Calculated properties

Q: What does r2SCAN+D3(BJ)-ATM give for Mg2Y6GaSi3 (space group I4mm)?
A: The atomic volume is 23.3 A^3/atom.

Q: What does GGA-PBEsol give for NiCuAl (space group Imm2)?
A: The electron-phonon resistivity at 300 K is 7.2 μΩ-cm.

Task: estimate the DD-r2SCANH+SOC result for Rb2LiAlF6 (space group P-3m1).
Answer: calculated minimum vertical band gap 13.25 eV

Q: What does HSE give for Cs2Hg3Zr2S8 (space group P-1)?
A: The frequency of the lowest Γ-point optical mode (negative values denote imaginary frequencies) is 15.06 cm⁻¹.

Task: estimate the HSE result for BaLiMg2 (space group P4/mmm).
Answer: frequency of the lowest Γ-point optical mode (negative values denote imaginary frequencies) -75.05 cm⁻¹

Q: What does MACE-MPA-0 (machine-learned potential) give for Zr2CO (space group R-3m)?
A: The atomic volume is 12.7 A^3/atom.

Task: estimate the HSE result for GaAl5SbAs5 (space group P3m1) (under biaxial strain of -1.5% in the (0001) plane).
Answer: frequency of the lowest Γ-point optical mode (negative values denote imaginary frequencies) 40.12 cm⁻¹

Task: estimate the GGA-PBEsol result for YRuCu (space group Imma) (under biaxial strain of -2% in the (001) plane).
Answer: frequency of the lowest Γ-point optical mode (negative values denote imaginary frequencies) 120.6 cm⁻¹

Q: What does HSE give for VInO3 (space group R-3)?
A: The calculated band-gap energy is 2.38 eV.

Task: estimate the r²SCAN result for Cs2KRbS2 (space group P-4m2).
Answer: conduction-band effective mass 0.37 m₀

Q: What does rVV10 give for Hf3ZrS8 (space group P-3m1)?
A: The frequency of the lowest Γ-point optical mode (negative values denote imaginary frequencies) is 53.73 cm⁻¹.

Task: estimate the optB86b-vdW result for Fr2AsOClF4 (space group I4mm) (remark: doubtful: it includes the strain energy of another functional's geometry).
Answer: formation enthalpy -2.18 eV atom⁻¹

Q: What does HISS+SOC give for CdCuSb2 (space group Amm2) (fixed AuCuSb2 cell)?
A: The DOS near EF (about ±0.2 eV) is 0.251 states/eV per atom and the Fermi velocity averaged over the Fermi surface is 12.51 10⁵ m/s.

Q: What does r²SCAN give for Al4PAs2Sb (space group R3m)?
A: The conduction-band effective mass is 0.33 m₀.

Q: What does GGA-PBEsol give for ordered CaSe0.8Te0.2 (space group Immm)?
A: The directionally averaged hole effective mass (harmonic mean) is 0.386 m₀, the GH is 32.34 GPa, the isotropic Young's modulus in the Voigt–Reuss–Hill (VRH) scheme is 79.55 GPa, the Poisson's ratio (Voigt–Reuss–Hill average) is 0.230 and the aggregate compressional wave velocity VP is 4.775 km/s.

Q: What does LDA give for Ca8AgPd3 (space group P422)?
A: The formation enthalpy is -0.47 eV atom⁻¹.